First-principles data

the gas-phase ion-pair formation e⁻ + Ni(vtms)(CO)3 → Ni(CO)3⁻ + SiMe3(vinyl)⁺ + e⁻, vtms: vinyltrimethylsilane / PBE0-D3(BJ)//ωB97X-D3(BJ) (remark: not checked against measurements; the double hybrid and the other functionals disagree) / reaction threshold energy from thermochemistry at 0 K: 8.50 eV
the gas-phase dissociative electron attachment e⁻ + W(CO)4(thf) → W(CO)3(thf)⁻ + CO, thf: tetrahydrofuran / ωB97M-V//ωB97X-D3(BJ) (remark: not checked against measurements) / reaction threshold energy from thermochemistry at 0 K: 1.02 eV
gas-phase dissociative ionization e⁻ + SbCl2(NEt2) → SbCl(NEt2) + Cl⁺ + 2 e⁻ / B2GP-PLYP-D3(BJ)//ωB97X-D3(BJ) (remark: not checked against measurements) / reaction threshold energy from thermochemistry at 0 K: 16.35 eV
gas-phase ion-pair formation e⁻ + YH(NMe2)2 → YH(NMe2)⁻ + NMe2⁺ (rearranged) + e⁻ / PBE0-D3(BJ)//ωB97X-D3(BJ) (remark: not checked against measurements) / reaction threshold energy from thermochemistry at 0 K: 8.77 eV
Mg(OH)(acac) + e⁻ → Mg(OH) + acac⁻ (gas-phase DEA), acac: acetylacetonato / B2GP-PLYP-D3(BJ)//ωB97X-D3(BJ) (remark: not checked against measurements) / reaction threshold energy from thermochemistry at 0 K: 2.44 eV
the gas-phase dissociative electron attachment e⁻ + LaCl2(OtBu) → LaCl(OtBu) + Cl⁻ / ωB97M-V//ωB97X-D3(BJ) (remark: not checked against measurements) / reaction threshold energy from thermochemistry at 0 K: 1.81 eV
gas-phase dissociative ionization e⁻ + MoO2(NH2)(iPr-amd) → MoO(NH2)(iPr-amd) + O⁺ + 2 e⁻, iPr-amd: N,N'-diisopropylacetamidinato / B2GP-PLYP-D3(BJ)//ωB97X-D3(BJ) (remark: not checked against measurements) / reaction threshold energy from thermochemistry at 0 K: 19.72 eV
the gas-phase dissociative electron attachment e⁻ + CrO2(NEtMe)2 → CrO2(NEtMe)⁻ + NEtMe / ωB97M-V//ωB97X-D3(BJ) (remark: not checked against measurements; the double hybrid and the other functionals disagree) / reaction threshold energy from thermochemistry at 0 K: -0.08 eV
gas-phase dissociative electron attachment e⁻ + GaMe3(PH3) → GaMe2(PH3)⁻ (as loosely held pieces) + CH3 / ωB97M-V//ωB97X-D3(BJ) (remark: not checked against measurements) / reaction threshold energy from thermochemistry at 0 K: 2.37 eV
the gas-phase dissociative electron attachment e⁻ + Hf(NHMe)(NMe2)3 → Hf(NHMe)(NMe2)2 + NMe2⁻ / B2GP-PLYP-D3(BJ)//ωB97X-D3(BJ) (remark: not checked against measurements) / reaction threshold energy from thermochemistry at 0 K: 3.69 eV
ligand-anion loss from Mn(OH)(Me-amd) by dissociative electron attachment in the gas phase, forming Me-amd⁻ and neutral Mn(OH), Me-amd: N,N'-dimethylacetamidinato / r2SCAN-D4//ωB97X-D3(BJ) (remark: not checked against measurements) / reaction threshold energy from thermochemistry at 0 K: 2.02 eV
gas-phase dissociative ionization e⁻ + BCl2(NEt2) → BCl2 + NEt2⁺ (rearranged) + 2 e⁻ / CCSD(T)//ωB97X-D3(BJ) (remark: not checked against measurements) / reaction threshold energy from thermochemistry at 0 K: 10.53 eV